First-principles data

BiCu (Pmma), r2SCAN structure, axes b < a < c by HSE06 + Boltzmann transport with a constant relaxation time (remark: the same calculation in r2SCAN missed its lab check on Hall coefficients for a constant mean free path; without dispersion, so weakly bound layers or chains may lie too far apart; so anisotropic that a polycrystal's value can lie far from the mean) -> ordinary low-field Hall coefficient R_H for B ∥ a at 295 K (negative for electrons) 2.84 ×10⁻¹⁰ m³/C, ordinary low-field Hall coefficient R_H for B ∥ b at 295 K (negative for electrons) -7.96 ×10⁻¹⁰ m³/C, ordinary Hall coefficient R_0 in the low-field limit (T = 295 K, H ∥ c, negative for electrons) 0.908 ×10⁻¹⁰ m³/C, direction-averaged ordinary low-field Hall coefficient R_H at 295 K (negative for electrons) -1.41 ×10⁻¹⁰ m³/C
isolated neutral S–Rh diatomic system, lowest electronic state found, spin-unrestricted by scalar-relativistic r2SCAN -> S² expectation value at an internuclear distance of 0.6 Å 0.76, S² expectation value at an internuclear distance of 0.7 Å 0.76, S² expectation value at an internuclear distance of 0.8 Å 0.76, S² expectation value at an internuclear distance of 0.9 Å 3.76, S² expectation value at an internuclear distance of 1 Å 3.76, S² expectation value at an internuclear distance of 1.1 Å 3.76
4H-SiC (P63mc), interstitial C, net spin 2 μB at charge 0 and 1 μB at charge -1, in a metastable form at charge -1 by HSE06 (remark: the spin is unsure; such energies were too low in their lab check) -> optical ionization energy (vertical) for electron detrapping from charge -1 0.70 eV, vertical emission energy for radiative capture of a hole by the defect in charge state -1 2.44 eV, vertical excitation energy from the VBM to the defect level, initial charge state 0 3.12 eV
amorphous InGaZnO4, Zn atom (bonded to 4 O; 4.00 Å from the defect) at an O vacancy holding two H (charge +2; as one H on metal and a hydroxyl; the missing O was bonded to 2 In, 1 Ga and 1 Zn; nearest metals In at 2.0 Å, Zn at 2.1 Å, Ga at 2.3 Å, In at 2.8 Å and Zn at 3.2 Å) by HSE06 on r2SCAN geometries (remark: such values missed their lab check; a learned potential made the glass; the sign means little, as η is near 1) -> ⁶⁷Zn quadrupolar coupling constant C_Q -18.6 MHz
initially bare Cu(110), after adsorbing 1.4 Cl per nm², removal of one surface atom as CuCl(g), 0.72 nm² cell by RPBE//r2SCAN+rVV10 (remark: not checked against measurements; an upper bound) -> removal energy at the easiest site found, with any ligands taken from the surface 2.85 eV
unpassivated Mo(110) surface, reaction SiH2* → SiH* + H* (further dissociation; following SiH4 → SiH3* + H* and then SiH3* → SiH2* + H*; the grafted Si is bonded to four Mo of the surface), 1.12 nm² cell by r2SCAN+rVV10 -> Bader charge of the reacting Mo atom at the transition state -0.01 e, Bader charge of the reacting Si atom at the transition state 0.61 e, Bader charge of the reacting H atom at the transition state -0.48 e
clean Ru(0001) single-crystal surface, ordered monolayer of the carboxylic acid C5H10O2 (R-COOH → RCOO* + ½ H2, R = butyl) by optB88-vdW on rev-vdW-DF2 geometries (remark: this kind of calculation missed its lab check) -> packing density with the lowest energy per molecule among 3.97, 4.54 and 5.29 4.54 molecules/nm²
adsorbed RhCl(PF3) on Rh(111) with preadsorbed CN at 2.0 per nm², 1.01 nm² cell by rev-vdW-DF2 -> net QTAIM charge on the adsorbate 0.24 e, ΔΦ (after minus before adsorption) -0.27 eV, highest unscaled harmonic adsorbate frequency ω_max 850 cm-1